* clean TiN(100) surface, reaction Mo(C6H6)2 → C12H11Mo* + H* (by C-H scission, on the surface's metal atoms) at a full inhibitor layer of aniline (bound by aniline → C6H6N* + ½ H2; 4.5 per nm²), less one molecule per cell,, 1.78 nm² periodic slab, gas held at 10 Pa: transition-state theory on r²SCAN+rVV10 (remark: not checked against measurements; a structure isn't fully relaxed; assumes that the H is carried off; other bonds change too; with estimated vibrations) lg(r_net / s⁻¹) per site, competing pathways excluded, T = 150 °C -2.9, lg(r_net / s⁻¹) per site, competing pathways excluded, T = 250 °C -2.4, lg(r_net / s⁻¹) per site, competing pathways excluded, T = 350 °C -1.9
* amorphous HfO2 with 6.7 OH per nm², reaction HfCl4 → HfCl3* + Cl* at a full inhibitor layer of benzenethiol (bound by PhSH + OH* → C6H5S* + H2O; 4.2 per nm²), 1.19 nm² cell, gas at 10 Pa: transition-state theory on optB88-vdW//r²SCAN+rVV10 (remark: not checked against measurements; one patch of a glass that a learned potential made; the product can fall back, so it assumes a further step that takes 1 s; with estimated vibrations) lg(r_net / s⁻¹) per site, competing pathways excluded, T = 150 °C -15.8, lg(r_net / s⁻¹) per site, competing pathways excluded, T = 250 °C -15.3, lg(r_net / s⁻¹) per site, competing pathways excluded, T = 350 °C -15.0
* clean (110) facet of W, reaction [C2H3O2]* + Ta(NMe2)5 → NMe2* + [C2H3O2]Ta(NMe2)4* (Ta(NMe2)5 = pentakis(dimethylamido)tantalum) at a full inhibitor layer of acetic acid (bound by AcOH → C2H3O2* + ½ H2; 7.4 per nm²), 1.48 nm² periodic slab, gas held at 10 Pa: transition-state theory on optB88-vdW//r²SCAN+rVV10 (remark: not checked against measurements; a surface atom is drawn up, over an unknown barrier; from a constrained structure, not a true saddle; the final products' energy is unknown; with estimated vibrations) lg(r_net / s⁻¹) per site, competing pathways excluded, T = 150 °C -88.9, lg(r_net / s⁻¹) per site, competing pathways excluded, T = 250 °C -73.1, lg(r_net / s⁻¹) per site, competing pathways excluded, T = 350 °C -62.3
* amorphous SiO2 with 4.1 OH per nm², reaction [C5H13O2Si]* + Mo(cht)(CO)3 → [C5H13O2Si]Mo(cht)(CO)2* + CO (Mo(cht)(CO)3 = tricarbonyl(cycloheptatriene)molybdenum) at a full inhibitor layer of trimethoxy(propyl)silane (bound by Si(nPr)(OMe)3 + H* → SiC5H13O2* + CH4O; 2.8 per nm²), less one molecule per cell,, 1.45 nm² cell, gas at 10 Pa: transition-state theory on rev-vdW-DF2//r²SCAN+rVV10 (remark: not checked against measurements; from a constrained structure, not a true saddle; one patch of a glass that a learned potential made; the constraint may raise the top; the slab has a lower form; with estimated vibrations) lg(r_net / s⁻¹) per site, competing pathways excluded, T = 150 °C -17.3, lg(r_net / s⁻¹) per site, competing pathways excluded, T = 250 °C -14.3, lg(r_net / s⁻¹) per site, competing pathways excluded, T = 350 °C -12.2